A Ga atom (bonded to 4 O; 3.94 Å from the defect) at interstitial H (charge +1; as a hydroxyl; nearest metals In at 2.5 Å, In at 2.7 Å, Ga at 2.7 Å, In at 2.8 Å and In at 2.9 Å) in a-InGaZnO (In:Ga:Zn = 10:1:1) was studied in DFT (r2SCAN) (remark: not checked against measurements; a learned potential made the glass; includes a lasting rearrangement of the glass; without the cell's charged background, about 0.2 eV higher per unit of positive charge; with the core hole its sign may differ), where its initial-state Ga 1s binding-energy shift (relative to its element's mean in the defect-free film) equals -0.11 eV and its initial-state Ga 1s binding-energy shift (relative to the same atom without the defect) equals 0.10 eV. amorphous TaN with one added Ir atom (relaxed from the largest voids, site-averaged) was studied in RPBE on r2SCAN geometries (remark: not checked against measurements; a learned potential made the glass; the glass settled further at some sites), where its solution energy (against bulk Ir) equals 0.77 eV.